Relaxed structures from a DFT study of Ir(hfac)(CO)2 adsorbed on Ir(111) precovered with 5.0 O per nm²

They can include metastable forms and reference structures, such as a clean host or a free molecule. Learned potentials proposed many of the starting structures, and made any amorphous part.

A slab (C7F6HIr151O12), relaxed in rev-vdW-DF2 with the first 100 atoms held:
177
Lattice="13.643 0 0 -6.8215 11.8152 0 0 0 30" pbc="T T F"
Ir 1.364 0.788 6
Ir 4.093 0.788 6
Ir 6.821 0.788 6
Ir 9.55 0.788 6
Ir 12.279 0.788 6
Ir 0 3.151 6
Ir 2.729 3.151 6
Ir 5.457 3.151 6
Ir 8.186 3.151 6
Ir 10.914 3.151 6
Ir -1.364 5.514 6
Ir 1.364 5.514 6
Ir 4.093 5.514 6
Ir 6.822 5.514 6
Ir 9.55 5.514 6
Ir -2.729 7.877 6
Ir 0 7.877 6
Ir 2.729 7.877 6
Ir 5.457 7.877 6
Ir 8.186 7.877 6
Ir -4.093 10.24 6
Ir -1.364 10.24 6
Ir 1.364 10.24 6
Ir 4.093 10.24 6
Ir 6.822 10.24 6
Ir 0 0 8.228
Ir 2.729 0 8.228
Ir 5.457 0 8.228
Ir 8.186 0 8.228
Ir 10.914 0 8.228
Ir -1.364 2.363 8.228
Ir 1.364 2.363 8.228
Ir 4.093 2.363 8.228
Ir 6.822 2.363 8.228
Ir 9.55 2.363 8.228
Ir -2.729 4.726 8.228
Ir 0 4.726 8.228
Ir 2.729 4.726 8.228
Ir 5.457 4.726 8.228
Ir 8.186 4.726 8.228
Ir -4.093 7.089 8.228
Ir -1.364 7.089 8.228
Ir 1.364 7.089 8.228
Ir 4.093 7.089 8.228
Ir 6.821 7.089 8.228
Ir -5.457 9.452 8.228
Ir -2.729 9.452 8.228
Ir 0 9.452 8.228
Ir 2.729 9.452 8.228
Ir 5.457 9.452 8.228
Ir 0 1.575 10.456
Ir 2.729 1.575 10.456
Ir 5.457 1.575 10.456
Ir 8.186 1.575 10.456
Ir 10.914 1.575 10.456
Ir -1.364 3.938 10.456
Ir 1.364 3.938 10.456
Ir 4.093 3.938 10.456
Ir 6.822 3.938 10.456
Ir 9.55 3.938 10.456
Ir -2.729 6.301 10.456
Ir 0 6.301 10.456
Ir 2.729 6.301 10.456
Ir 5.457 6.301 10.456
Ir 8.186 6.301 10.456
Ir -4.093 8.665 10.456
Ir -1.364 8.665 10.456
Ir 1.364 8.665 10.456
Ir 4.093 8.665 10.456
Ir 6.821 8.665 10.456
Ir -5.457 11.027 10.456
Ir -2.729 11.027 10.456
Ir 0 11.027 10.456
Ir 2.729 11.027 10.456
Ir 5.457 11.027 10.456
Ir 1.364 0.788 12.684
Ir 4.093 0.788 12.684
Ir 6.821 0.788 12.684
Ir 9.55 0.788 12.684
Ir 12.279 0.788 12.684
Ir 0 3.151 12.684
Ir 2.729 3.151 12.684
Ir 5.457 3.151 12.684
Ir 8.186 3.151 12.684
Ir 10.914 3.151 12.684
Ir -1.364 5.514 12.684
Ir 1.364 5.514 12.684
Ir 4.093 5.514 12.684
Ir 6.822 5.514 12.684
Ir 9.55 5.514 12.684
Ir -2.729 7.877 12.684
Ir 0 7.877 12.684
Ir 2.729 7.877 12.684
Ir 5.457 7.877 12.684
Ir 8.186 7.877 12.684
Ir -4.093 10.24 12.684
Ir -1.364 10.24 12.684
Ir 1.364 10.24 12.684
Ir 4.093 10.24 12.684
Ir 6.822 10.24 12.684
Ir 5.453 4.728 14.848
Ir -0.002 0.009 14.868
Ir 1.361 2.377 14.895
Ir 4.085 2.365 14.919
Ir 6.832 2.37 14.916
Ir 9.551 2.38 14.902
Ir 12.278 2.356 14.915
Ir -2.719 4.731 14.879
Ir 0.004 4.74 14.887
Ir 2.731 4.736 14.89
Ir 8.177 4.744 14.919
Ir -4.085 7.095 14.871
Ir 1.36 7.098 14.927
Ir 4.074 7.072 14.942
Ir 6.828 7.097 14.947
Ir -2.741 9.44 14.901
Ir -0.009 9.441 14.873
Ir 5.469 9.446 14.904
Ir -5.458 9.472 14.9
Ir 2.733 9.46 14.898
Ir -4.093 11.809 14.92
Ir -1.359 11.803 14.897
Ir 1.352 11.812 14.899
Ir 4.084 11.805 14.919
Ir -1.348 7.078 14.965
Ir 1.379 3.957 17.048
Ir -0.036 1.632 17.144
Ir 2.761 1.609 17.105
Ir 5.469 1.571 17.054
Ir 8.156 1.625 17.136
Ir 10.967 1.6 17.115
Ir -1.355 3.898 17.061
Ir 4.084 3.905 17.123
Ir 6.825 3.899 17.143
Ir 9.557 3.958 17.099
Ir -2.7 6.296 17.14
Ir 5.45 6.293 17.114
Ir -1.438 8.644 17.119
Ir -4.1 8.689 17.129
Ir 1.377 8.686 17.09
Ir 4.106 8.656 17.062
Ir -2.741 11.022 17.117
Ir 5.432 11.037 17.125
Ir 8.181 6.28 17.201
Ir 6.769 8.647 17.193
Ir 2.783 11.006 17.189
Ir -5.404 11.063 17.206
Ir -0.022 11.066 17.218
Ir -0.059 6.348 17.297
Ir 2.744 6.328 17.299
O 1.36 0.913 18.445
O 9.56 0.881 18.413
O 5.456 4.723 18.426
O 8.219 7.908 18.445
O 6.767 10.289 18.437
O 9.615 5.473 18.459
O -1.447 10.202 18.459
O 1.38 10.195 18.458
C -0.123 6.628 19.245
C 2.838 6.608 19.243
Ir 1.34 5.199 19.338
O -0.623 7.208 20.14
O 3.358 7.191 20.125
O -0.139 4.056 20.19
O 2.74 4.054 20.305
F 4.686 2.16 20.455
F 11.314 2.78 20.646
F 12.453 0.923 20.831
C 0.05 2.951 20.8
C 2.494 2.957 20.917
C -1.251 2.22 21.205
C 1.261 2.36 21.159
C 3.78 2.288 21.445
H 1.238 1.399 21.668
F 3.537 1.065 21.954
F 4.321 3.053 22.417
F 12.25 2.259 22.551

A slab (C7F6HIr151O12), relaxed in rev-vdW-DF2 with the first 100 atoms held:
177
Lattice="13.643 0 0 -6.8215 11.8152 0 0 0 30" pbc="T T F"
Ir 1.364 0.788 6
Ir 4.093 0.788 6
Ir 6.821 0.788 6
Ir 9.55 0.788 6
Ir 12.279 0.788 6
Ir 0 3.151 6
Ir 2.729 3.151 6
Ir 5.457 3.151 6
Ir 8.186 3.151 6
Ir 10.914 3.151 6
Ir -1.364 5.514 6
Ir 1.364 5.514 6
Ir 4.093 5.514 6
Ir 6.822 5.514 6
Ir 9.55 5.514 6
Ir -2.729 7.877 6
Ir 0 7.877 6
Ir 2.729 7.877 6
Ir 5.457 7.877 6
Ir 8.186 7.877 6
Ir -4.093 10.24 6
Ir -1.364 10.24 6
Ir 1.364 10.24 6
Ir 4.093 10.24 6
Ir 6.822 10.24 6
Ir 0 0 8.228
Ir 2.729 0 8.228
Ir 5.457 0 8.228
Ir 8.186 0 8.228
Ir 10.914 0 8.228
Ir -1.364 2.363 8.228
Ir 1.364 2.363 8.228
Ir 4.093 2.363 8.228
Ir 6.822 2.363 8.228
Ir 9.55 2.363 8.228
Ir -2.729 4.726 8.228
Ir 0 4.726 8.228
Ir 2.729 4.726 8.228
Ir 5.457 4.726 8.228
Ir 8.186 4.726 8.228
Ir -4.093 7.089 8.228
Ir -1.364 7.089 8.228
Ir 1.364 7.089 8.228
Ir 4.093 7.089 8.228
Ir 6.821 7.089 8.228
Ir -5.457 9.452 8.228
Ir -2.729 9.452 8.228
Ir 0 9.452 8.228
Ir 2.729 9.452 8.228
Ir 5.457 9.452 8.228
Ir 0 1.575 10.456
Ir 2.729 1.575 10.456
Ir 5.457 1.575 10.456
Ir 8.186 1.575 10.456
Ir 10.914 1.575 10.456
Ir -1.364 3.938 10.456
Ir 1.364 3.938 10.456
Ir 4.093 3.938 10.456
Ir 6.822 3.938 10.456
Ir 9.55 3.938 10.456
Ir -2.729 6.301 10.456
Ir 0 6.301 10.456
Ir 2.729 6.301 10.456
Ir 5.457 6.301 10.456
Ir 8.186 6.301 10.456
Ir -4.093 8.665 10.456
Ir -1.364 8.665 10.456
Ir 1.364 8.665 10.456
Ir 4.093 8.665 10.456
Ir 6.821 8.665 10.456
Ir -5.457 11.027 10.456
Ir -2.729 11.027 10.456
Ir 0 11.027 10.456
Ir 2.729 11.027 10.456
Ir 5.457 11.027 10.456
Ir 1.364 0.788 12.684
Ir 4.093 0.788 12.684
Ir 6.821 0.788 12.684
Ir 9.55 0.788 12.684
Ir 12.279 0.788 12.684
Ir 0 3.151 12.684
Ir 2.729 3.151 12.684
Ir 5.457 3.151 12.684
Ir 8.186 3.151 12.684
Ir 10.914 3.151 12.684
Ir -1.364 5.514 12.684
Ir 1.364 5.514 12.684
Ir 4.093 5.514 12.684
Ir 6.822 5.514 12.684
Ir 9.55 5.514 12.684
Ir -2.729 7.877 12.684
Ir 0 7.877 12.684
Ir 2.729 7.877 12.684
Ir 5.457 7.877 12.684
Ir 8.186 7.877 12.684
Ir -4.093 10.24 12.684
Ir -1.364 10.24 12.684
Ir 1.364 10.24 12.684
Ir 4.093 10.24 12.684
Ir 6.822 10.24 12.684
Ir -0.009 0.024 14.898
Ir 5.467 0.009 14.915
Ir -1.365 2.362 14.876
Ir 1.374 2.36 14.899
Ir 4.093 2.378 14.893
Ir 6.812 2.354 14.903
Ir 9.554 2.369 14.907
Ir -2.71 4.719 14.896
Ir -0.006 4.74 14.932
Ir 2.721 4.712 14.913
Ir 5.462 4.746 14.9
Ir 8.186 4.711 14.92
Ir -4.089 7.094 14.877
Ir -1.365 7.086 14.929
Ir 1.37 7.082 14.906
Ir 4.092 7.09 14.87
Ir 6.822 7.089 14.942
Ir 0.001 9.435 14.92
Ir 8.162 9.444 14.9
Ir -2.722 9.47 14.911
Ir 2.741 9.452 14.916
Ir 5.445 9.463 14.866
Ir -4.111 11.806 14.891
Ir 1.371 11.805 14.893
Ir 4.06 11.798 14.978
Ir 1.429 8.638 17.038
Ir 2.733 1.547 17.113
Ir 8.196 1.55 17.062
Ir 0.051 1.581 17.122
Ir 10.926 1.552 17.132
Ir 1.369 3.927 17.108
Ir 6.853 3.925 17.118
Ir -2.731 6.299 17.095
Ir 2.712 6.279 17.09
Ir 8.197 6.298 17.108
Ir -4.084 8.707 17.056
Ir 4.099 8.662 17.109
Ir -5.473 11.035 17.098
Ir -2.73 11.007 17.099
Ir 0.012 11.018 17.077
Ir 5.473 11.108 17.126
Ir 5.51 1.528 17.178
Ir 4.037 3.92 17.188
Ir 9.499 3.911 17.194
Ir -1.324 3.998 17.229
Ir 5.514 6.302 17.21
Ir 0.031 6.393 17.212
Ir -1.446 8.65 17.163
Ir 6.891 8.64 17.212
Ir 2.787 11.026 17.395
O 4.055 0.727 18.444
O 10.904 3.098 18.447
O 5.513 3.159 18.43
O 4.037 5.55 18.439
O 6.834 10.304 18.445
O 0.083 3.115 18.468
O 9.546 5.588 18.458
O 5.418 7.931 18.457
O 1.174 8.419 19.098
C 0.148 7.421 19.157
C -1.23 8.014 19.271
C 3.113 10.807 19.294
H -1.985 7.236 19.437
Ir 1.018 10.515 19.482
C 7.732 0.453 20.02
C -1.515 9.163 20.077
F 1.699 5.936 20.24
F -3.817 8.444 20.169
O 3.863 10.778 20.201
C 0.484 6.499 20.342
O 7.655 1.524 20.44
O -0.75 10.108 20.434
F -0.436 5.518 20.469
C -2.915 9.28 20.733
F -3.39 10.529 20.66
F 0.467 7.223 21.5
F -2.794 8.937 22.035

A slab (C7F6HIr151O12), relaxed in rev-vdW-DF2 with the first 100 atoms held:
177
Lattice="13.643 0 0 -6.8215 11.8152 0 0 0 30" pbc="T T F"
Ir 1.364 0.788 6
Ir 4.093 0.788 6
Ir 6.821 0.788 6
Ir 9.55 0.788 6
Ir 12.279 0.788 6
Ir 0 3.151 6
Ir 2.729 3.151 6
Ir 5.457 3.151 6
Ir 8.186 3.151 6
Ir 10.914 3.151 6
Ir -1.364 5.514 6
Ir 1.364 5.514 6
Ir 4.093 5.514 6
Ir 6.822 5.514 6
Ir 9.55 5.514 6
Ir -2.729 7.877 6
Ir 0 7.877 6
Ir 2.729 7.877 6
Ir 5.457 7.877 6
Ir 8.186 7.877 6
Ir -4.093 10.24 6
Ir -1.364 10.24 6
Ir 1.364 10.24 6
Ir 4.093 10.24 6
Ir 6.822 10.24 6
Ir 0 0 8.228
Ir 2.729 0 8.228
Ir 5.457 0 8.228
Ir 8.186 0 8.228
Ir 10.914 0 8.228
Ir -1.364 2.363 8.228
Ir 1.364 2.363 8.228
Ir 4.093 2.363 8.228
Ir 6.822 2.363 8.228
Ir 9.55 2.363 8.228
Ir -2.729 4.726 8.228
Ir 0 4.726 8.228
Ir 2.729 4.726 8.228
Ir 5.457 4.726 8.228
Ir 8.186 4.726 8.228
Ir -4.093 7.089 8.228
Ir -1.364 7.089 8.228
Ir 1.364 7.089 8.228
Ir 4.093 7.089 8.228
Ir 6.821 7.089 8.228
Ir -5.457 9.452 8.228
Ir -2.729 9.452 8.228
Ir 0 9.452 8.228
Ir 2.729 9.452 8.228
Ir 5.457 9.452 8.228
Ir 0 1.575 10.456
Ir 2.729 1.575 10.456
Ir 5.457 1.575 10.456
Ir 8.186 1.575 10.456
Ir 10.914 1.575 10.456
Ir -1.364 3.938 10.456
Ir 1.364 3.938 10.456
Ir 4.093 3.938 10.456
Ir 6.822 3.938 10.456
Ir 9.55 3.938 10.456
Ir -2.729 6.301 10.456
Ir 0 6.301 10.456
Ir 2.729 6.301 10.456
Ir 5.457 6.301 10.456
Ir 8.186 6.301 10.456
Ir -4.093 8.665 10.456
Ir -1.364 8.665 10.456
Ir 1.364 8.665 10.456
Ir 4.093 8.665 10.456
Ir 6.821 8.665 10.456
Ir -5.457 11.027 10.456
Ir -2.729 11.027 10.456
Ir 0 11.027 10.456
Ir 2.729 11.027 10.456
Ir 5.457 11.027 10.456
Ir 1.364 0.788 12.684
Ir 4.093 0.788 12.684
Ir 6.821 0.788 12.684
Ir 9.55 0.788 12.684
Ir 12.279 0.788 12.684
Ir 0 3.151 12.684
Ir 2.729 3.151 12.684
Ir 5.457 3.151 12.684
Ir 8.186 3.151 12.684
Ir 10.914 3.151 12.684
Ir -1.364 5.514 12.684
Ir 1.364 5.514 12.684
Ir 4.093 5.514 12.684
Ir 6.822 5.514 12.684
Ir 9.55 5.514 12.684
Ir -2.729 7.877 12.684
Ir 0 7.877 12.684
Ir 2.729 7.877 12.684
Ir 5.457 7.877 12.684
Ir 8.186 7.877 12.684
Ir -4.093 10.24 12.684
Ir -1.364 10.24 12.684
Ir 1.364 10.24 12.684
Ir 4.093 10.24 12.684
Ir 6.822 10.24 12.684
Ir 0.001 0.021 14.902
Ir 2.73 0.002 14.874
Ir 8.193 0.003 14.928
Ir 1.36 2.347 14.918
Ir 9.559 2.349 14.899
Ir -1.366 2.368 14.872
Ir 4.093 2.38 14.898
Ir 6.809 2.352 14.896
Ir -0.013 4.743 14.923
Ir 2.708 4.716 14.896
Ir 5.473 4.734 14.918
Ir 8.203 4.731 14.915
Ir 10.918 4.707 14.935
Ir -4.085 7.09 14.879
Ir -1.354 7.092 14.904
Ir 1.372 7.08 14.899
Ir 4.09 7.09 14.868
Ir 6.811 7.081 14.897
Ir 0.001 9.442 14.922
Ir 8.17 9.449 14.903
Ir -2.733 9.454 14.924
Ir 2.733 9.455 14.923
Ir 5.462 9.475 14.914
Ir -1.358 11.801 14.898
Ir 4.059 11.808 14.947
Ir 1.423 8.62 17.039
Ir 2.75 1.587 17.124
Ir 5.439 1.573 17.105
Ir 8.153 1.57 17.101
Ir 1.365 3.932 17.084
Ir 4.1 3.943 17.094
Ir 6.824 3.935 17.1
Ir -2.704 6.291 17.052
Ir 2.712 6.267 17.103
Ir 8.219 6.3 17.128
Ir -4.08 8.706 17.113
Ir 4.104 8.671 17.086
Ir -5.453 11.031 17.066
Ir -2.733 11.008 17.128
Ir 0.008 11.038 17.084
Ir 5.468 11.044 17.088
Ir 0.093 1.548 17.224
Ir 10.902 1.543 17.211
Ir -1.325 4.026 17.23
Ir 9.526 4.006 17.19
Ir 5.492 6.268 17.206
Ir 0.042 6.394 17.214
Ir -1.444 8.669 17.162
Ir 6.83 8.731 17.185
Ir 2.711 11.016 17.401
O 4.104 0.778 18.448
O 10.898 3.193 18.44
O 5.417 7.923 18.445
O 8.251 7.87 18.431
O 12.328 0.717 18.468
O 8.119 3.143 18.452
O 0.085 3.205 18.476
O 4.022 5.467 18.45
C 0.131 7.388 19.148
O 1.16 8.387 19.098
C -1.25 7.985 19.27
C 3.069 10.782 19.291
H -2.003 7.197 19.408
Ir 0.967 10.469 19.494
C 7.622 0.376 20.115
F 1.68 5.904 20.233
C -1.512 9.072 20.166
O 3.81 10.736 20.203
C 0.465 6.466 20.334
F -0.456 5.486 20.457
O -0.745 10.018 20.513
F -3.57 10.238 20.471
O 7.46 1.391 20.632
F -3.632 8.062 20.686
C -2.88 9.159 20.893
F 0.446 7.188 21.494
F -2.668 9.281 22.216

A slab (C7F6HIr151O12), relaxed in rev-vdW-DF2 with the first 100 atoms held:
177
Lattice="13.643 0 0 -6.8215 11.8152 0 0 0 30" pbc="T T F"
Ir 1.364 0.788 6
Ir 4.093 0.788 6
Ir 6.821 0.788 6
Ir 9.55 0.788 6
Ir 12.279 0.788 6
Ir 0 3.151 6
Ir 2.729 3.151 6
Ir 5.457 3.151 6
Ir 8.186 3.151 6
Ir 10.914 3.151 6
Ir -1.364 5.514 6
Ir 1.364 5.514 6
Ir 4.093 5.514 6
Ir 6.822 5.514 6
Ir 9.55 5.514 6
Ir -2.729 7.877 6
Ir 0 7.877 6
Ir 2.729 7.877 6
Ir 5.457 7.877 6
Ir 8.186 7.877 6
Ir -4.093 10.24 6
Ir -1.364 10.24 6
Ir 1.364 10.24 6
Ir 4.093 10.24 6
Ir 6.822 10.24 6
Ir 0 0 8.228
Ir 2.729 0 8.228
Ir 5.457 0 8.228
Ir 8.186 0 8.228
Ir 10.914 0 8.228
Ir -1.364 2.363 8.228
Ir 1.364 2.363 8.228
Ir 4.093 2.363 8.228
Ir 6.822 2.363 8.228
Ir 9.55 2.363 8.228
Ir -2.729 4.726 8.228
Ir 0 4.726 8.228
Ir 2.729 4.726 8.228
Ir 5.457 4.726 8.228
Ir 8.186 4.726 8.228
Ir -4.093 7.089 8.228
Ir -1.364 7.089 8.228
Ir 1.364 7.089 8.228
Ir 4.093 7.089 8.228
Ir 6.821 7.089 8.228
Ir -5.457 9.452 8.228
Ir -2.729 9.452 8.228
Ir 0 9.452 8.228
Ir 2.729 9.452 8.228
Ir 5.457 9.452 8.228
Ir 0 1.575 10.456
Ir 2.729 1.575 10.456
Ir 5.457 1.575 10.456
Ir 8.186 1.575 10.456
Ir 10.914 1.575 10.456
Ir -1.364 3.938 10.456
Ir 1.364 3.938 10.456
Ir 4.093 3.938 10.456
Ir 6.822 3.938 10.456
Ir 9.55 3.938 10.456
Ir -2.729 6.301 10.456
Ir 0 6.301 10.456
Ir 2.729 6.301 10.456
Ir 5.457 6.301 10.456
Ir 8.186 6.301 10.456
Ir -4.093 8.665 10.456
Ir -1.364 8.665 10.456
Ir 1.364 8.665 10.456
Ir 4.093 8.665 10.456
Ir 6.821 8.665 10.456
Ir -5.457 11.027 10.456
Ir -2.729 11.027 10.456
Ir 0 11.027 10.456
Ir 2.729 11.027 10.456
Ir 5.457 11.027 10.456
Ir 1.364 0.788 12.684
Ir 4.093 0.788 12.684
Ir 6.821 0.788 12.684
Ir 9.55 0.788 12.684
Ir 12.279 0.788 12.684
Ir 0 3.151 12.684
Ir 2.729 3.151 12.684
Ir 5.457 3.151 12.684
Ir 8.186 3.151 12.684
Ir 10.914 3.151 12.684
Ir -1.364 5.514 12.684
Ir 1.364 5.514 12.684
Ir 4.093 5.514 12.684
Ir 6.822 5.514 12.684
Ir 9.55 5.514 12.684
Ir -2.729 7.877 12.684
Ir 0 7.877 12.684
Ir 2.729 7.877 12.684
Ir 5.457 7.877 12.684
Ir 8.186 7.877 12.684
Ir -4.093 10.24 12.684
Ir -1.364 10.24 12.684
Ir 1.364 10.24 12.684
Ir 4.093 10.24 12.684
Ir 6.822 10.24 12.684
Ir 5.453 4.728 14.848
Ir -0.002 0.009 14.868
Ir 1.361 2.377 14.895
Ir 4.085 2.365 14.919
Ir 6.832 2.37 14.916
Ir 9.551 2.38 14.902
Ir 12.278 2.356 14.915
Ir -2.719 4.731 14.879
Ir 0.004 4.74 14.887
Ir 2.731 4.735 14.89
Ir 8.178 4.744 14.919
Ir -4.085 7.095 14.871
Ir 1.36 7.098 14.927
Ir 4.074 7.072 14.942
Ir 6.828 7.097 14.947
Ir -2.741 9.44 14.901
Ir -0.009 9.441 14.873
Ir 5.469 9.446 14.904
Ir -5.458 9.472 14.9
Ir 2.733 9.46 14.898
Ir -4.093 11.809 14.92
Ir -1.359 11.803 14.897
Ir 1.352 11.812 14.899
Ir 4.085 11.805 14.919
Ir -1.348 7.078 14.965
Ir 1.379 3.957 17.048
Ir -0.036 1.632 17.144
Ir 2.762 1.609 17.105
Ir 5.469 1.571 17.055
Ir 8.156 1.626 17.136
Ir 10.967 1.6 17.115
Ir -1.355 3.899 17.061
Ir 4.084 3.905 17.123
Ir 6.825 3.899 17.143
Ir 9.557 3.958 17.099
Ir -2.7 6.296 17.14
Ir 5.45 6.293 17.114
Ir -1.438 8.644 17.119
Ir -4.1 8.689 17.129
Ir 1.378 8.686 17.09
Ir 4.106 8.655 17.062
Ir -2.742 11.022 17.117
Ir 5.432 11.037 17.125
Ir 8.181 6.28 17.201
Ir 6.769 8.647 17.193
Ir 2.783 11.006 17.189
Ir -5.404 11.062 17.205
Ir -0.021 11.066 17.218
Ir -0.059 6.349 17.297
Ir 2.744 6.327 17.299
O 1.361 0.911 18.444
O 9.56 0.881 18.413
O 5.456 4.724 18.425
O 8.219 7.908 18.445
O 6.767 10.289 18.437
O 9.616 5.473 18.459
O -1.447 10.202 18.459
O 1.381 10.195 18.459
C -0.122 6.632 19.245
C 2.84 6.602 19.245
Ir 1.337 5.199 19.338
O -0.621 7.216 20.139
O 3.362 7.181 20.128
O -0.145 4.066 20.195
O 2.735 4.037 20.291
F 4.742 2.289 20.48
F 11.302 2.794 20.641
F 12.427 0.931 20.843
C 0.038 2.951 20.791
C 2.484 2.93 20.881
C 1.246 2.342 21.126
C -1.266 2.232 21.205
C 3.761 2.236 21.398
H 1.218 1.37 21.615
F 3.536 0.942 21.702
F 4.191 2.864 22.515
F 12.236 2.286 22.55

A slab (C7F6HIr151O12), relaxed in rev-vdW-DF2 with the first 100 atoms held:
177
Lattice="13.643 0 0 -6.8215 11.8152 0 0 0 30" pbc="T T F"
Ir 1.364 0.788 6
Ir 4.093 0.788 6
Ir 6.821 0.788 6
Ir 9.55 0.788 6
Ir 12.279 0.788 6
Ir 0 3.151 6
Ir 2.729 3.151 6
Ir 5.457 3.151 6
Ir 8.186 3.151 6
Ir 10.914 3.151 6
Ir -1.364 5.514 6
Ir 1.364 5.514 6
Ir 4.093 5.514 6
Ir 6.822 5.514 6
Ir 9.55 5.514 6
Ir -2.729 7.877 6
Ir 0 7.877 6
Ir 2.729 7.877 6
Ir 5.457 7.877 6
Ir 8.186 7.877 6
Ir -4.093 10.24 6
Ir -1.364 10.24 6
Ir 1.364 10.24 6
Ir 4.093 10.24 6
Ir 6.822 10.24 6
Ir 0 0 8.228
Ir 2.729 0 8.228
Ir 5.457 0 8.228
Ir 8.186 0 8.228
Ir 10.914 0 8.228
Ir -1.364 2.363 8.228
Ir 1.364 2.363 8.228
Ir 4.093 2.363 8.228
Ir 6.822 2.363 8.228
Ir 9.55 2.363 8.228
Ir -2.729 4.726 8.228
Ir 0 4.726 8.228
Ir 2.729 4.726 8.228
Ir 5.457 4.726 8.228
Ir 8.186 4.726 8.228
Ir -4.093 7.089 8.228
Ir -1.364 7.089 8.228
Ir 1.364 7.089 8.228
Ir 4.093 7.089 8.228
Ir 6.821 7.089 8.228
Ir -5.457 9.452 8.228
Ir -2.729 9.452 8.228
Ir 0 9.452 8.228
Ir 2.729 9.452 8.228
Ir 5.457 9.452 8.228
Ir 0 1.575 10.456
Ir 2.729 1.575 10.456
Ir 5.457 1.575 10.456
Ir 8.186 1.575 10.456
Ir 10.914 1.575 10.456
Ir -1.364 3.938 10.456
Ir 1.364 3.938 10.456
Ir 4.093 3.938 10.456
Ir 6.822 3.938 10.456
Ir 9.55 3.938 10.456
Ir -2.729 6.301 10.456
Ir 0 6.301 10.456
Ir 2.729 6.301 10.456
Ir 5.457 6.301 10.456
Ir 8.186 6.301 10.456
Ir -4.093 8.665 10.456
Ir -1.364 8.665 10.456
Ir 1.364 8.665 10.456
Ir 4.093 8.665 10.456
Ir 6.821 8.665 10.456
Ir -5.457 11.027 10.456
Ir -2.729 11.027 10.456
Ir 0 11.027 10.456
Ir 2.729 11.027 10.456
Ir 5.457 11.027 10.456
Ir 1.364 0.788 12.684
Ir 4.093 0.788 12.684
Ir 6.821 0.788 12.684
Ir 9.55 0.788 12.684
Ir 12.279 0.788 12.684
Ir 0 3.151 12.684
Ir 2.729 3.151 12.684
Ir 5.457 3.151 12.684
Ir 8.186 3.151 12.684
Ir 10.914 3.151 12.684
Ir -1.364 5.514 12.684
Ir 1.364 5.514 12.684
Ir 4.093 5.514 12.684
Ir 6.822 5.514 12.684
Ir 9.55 5.514 12.684
Ir -2.729 7.877 12.684
Ir 0 7.877 12.684
Ir 2.729 7.877 12.684
Ir 5.457 7.877 12.684
Ir 8.186 7.877 12.684
Ir -4.093 10.24 12.684
Ir -1.364 10.24 12.684
Ir 1.364 10.24 12.684
Ir 4.093 10.24 12.684
Ir 6.822 10.24 12.684
Ir 2.727 0 14.887
Ir 5.457 0 14.888
Ir 8.196 0.007 14.913
Ir 10.911 0 14.875
Ir 13.63 0.008 14.939
Ir 1.361 2.345 14.927
Ir -1.368 2.369 14.878
Ir 4.094 2.378 14.907
Ir 6.816 2.353 14.902
Ir 9.555 2.364 14.906
Ir -2.729 4.725 14.92
Ir -0.006 4.726 14.883
Ir 2.717 4.717 14.899
Ir 5.469 4.719 14.898
Ir 8.191 4.735 14.904
Ir -1.367 7.085 14.886
Ir 1.379 7.079 14.901
Ir 4.094 7.102 14.897
Ir 6.811 7.081 14.913
Ir 9.551 7.084 14.878
Ir -5.448 9.441 14.917
Ir -0.011 9.441 14.907
Ir -2.738 9.455 14.921
Ir 2.726 9.456 14.878
Ir 5.475 9.462 14.926
Ir 8.189 1.52 17.136
Ir 2.744 1.583 17.132
Ir 5.447 1.584 17.124
Ir 10.89 1.585 17.132
Ir 1.37 3.938 17.108
Ir 6.833 3.929 17.123
Ir 4.101 3.953 17.114
Ir 9.606 3.971 17.139
Ir 0.054 6.32 17.07
Ir 2.704 6.327 17.13
Ir 5.439 6.288 17.105
Ir 8.161 6.287 17.124
Ir 1.324 8.627 17.066
Ir -1.339 8.706 17.123
Ir 4.089 8.656 17.105
Ir 6.803 8.653 17.143
Ir -5.449 11.025 17.081
Ir -2.716 11.034 17.14
Ir 0.049 11.004 17.068
Ir 0.067 1.564 17.213
Ir -1.398 4 17.162
Ir -2.694 6.244 17.162
Ir -4.062 8.73 17.209
Ir 2.666 11.038 17.15
Ir 5.504 10.991 17.194
O 12.234 0.815 18.427
O 8.211 3.139 18.414
O -0.016 3.242 18.436
O 4.072 5.527 18.447
O -2.647 7.825 18.429
O 8.162 7.838 18.438
O 4.011 10.214 18.424
O 4.1 0.792 18.459
F 1.472 8.254 20.328
F 10.451 2.162 20.637
O 6.468 6.303 20.674
C 6.281 7.439 20.728
O -4.733 9.811 20.748
C 7.782 9.575 20.776
Ir 5.963 9.256 20.855
F 0.688 10.195 20.95
O 3.95 8.939 21.019
F -1.066 2.036 21.129
C 3.055 9.842 21.133
O 5.622 11.258 21.081
C 11.31 0.006 21.207
C 1.63 9.263 21.212
C 3.227 11.221 21.226
H 9.17 0.04 21.317
C 11.372 1.535 21.41
F 1.399 8.771 22.449
F 11.08 1.827 22.704
